DFT results

Within DFT-PBEsol, a film, in (111) orientation, of La6CSb2 (~12 Å thick, indexed on the ordered crystal's axes, outermost La replaced by Sm) is found to have a net magnetic moment μ of 2.07 μB per atom. Pu2AsP (P4/mmm) was studied in DFT-HSE06, where its net magnetic moment μ equals 2.49 μB per atom. Within DFT (LDA), the (111) surface of USn3 (Pm-3m) (7.9 Å film) (remark: not the ground state; doubtful) is found to have a net magnetic moment μ of 0.60 μB per atom. Within DFT-PBEsol, Hf3TiAu4 (Fmm2) (remark: doubtful: two programs disagree under PBEsol) is found to have a net magnetic moment μ of 0.26 μB per atom.